First-principles data

Compound	Space group	Case	Method	Remark	Workfunction [eV]
Np2Ni2In(100)	P4/mbm, tetragonal	d_slab = 10.5 Å	HSEsol	not the ground state	3.15
Hf2IrCo2(101)	P4/mbm, tetragonal	d_slab = 9.1 Å	GGA-PBEsol	-	3.81
Mg4AlSn(101)	P4/mmm, tetragonal	d_slab = 3.9 Å	GGA-PBEsol	-	3.72
Ag6Al(0001)	R-3, rhombohedral	d_slab = 11.6 Å	r2SCAN+SOC	-	4.56
TiAl2(10-10)	P6_3/mmc, hexagonal	d_slab = 4.4 Å	HSEsol	-	4.14
Zr2NbSe6	C2/m, monoclinic	2D slab, 1 ML	HSE03	doubtful	5.21
La3Pt2NiIn3(10-10)	P-62m, hexagonal	d_slab = 6.6 Å	HISS	-	2.61
Au2Sn3	R-3c	(10-11) surface, 5.9 Å film	GGA-PBEsol	-	4.31
TiSi(100)	Cmmm, orthorhombic	d_slab = 16.2 Å	GGA-PBEsol	-	3.88
Ti5Rh4Pt(101)	P4/mmm, tetragonal	d_slab = 11.4 Å	WC	-	3.59
HfNi8	I4/mmm	(100) surface, 7.6 Å film	HSE	doubtful	4.37
CaZn2GaSi	-	(100)-oriented slab, thickness ≈ 8 Å, indices referred to the ordered cell	HSE	-	4.01
CoPt2Ni(110)	Pmm2, orthorhombic	d_slab = 4.3 Å	r²SCAN	-	5.34
Ti3IrRh2(101)	P4/mmm, tetragonal	d_slab = 8.4 Å	MS-PBEl	-	3.50
LaScPt2Ge2	P-3m1	(10-10) surface, 7.6 Å film	r²SCAN	-	4.63
Ba3Ga2Ge2(010)	Immm, orthorhombic	d_slab = 10.0 Å	HSEsol	-	2.85
Ta8Ag(110)	I4/mmm, tetragonal	d_slab = 13.6 Å	MS-PBEl	-	4.71
Ta4WRu(110)	P4/mmm, tetragonal	d_slab = 4.5 Å	optB88-vdW	-	4.19
Mn2Co4Ga2C	-	(101)-oriented slab, thickness ≈ 8 Å, indices referred to the ordered cell	GGA-PBEsol	-	4.94
ScPtAgZn	-	(110) film, about 9 Å thick	r²SCAN	-	4.10
HfTi3Ga2(010)	Pmc2_1, orthorhombic	d_slab = 8.3 Å	HSE	-	4.31
PdNiIn3(10-10)	P-3m1, trigonal	d_slab = 11.5 Å	HISS	-	4.50
ZrPdIn2(110)	P4/mmm, tetragonal	d_slab = 4.5 Å	MVS	-	4.14
Ca3PtAl3Sn2(10-10)	P-62m, hexagonal	d_slab = 12.5 Å	HISS+SOC	-	3.36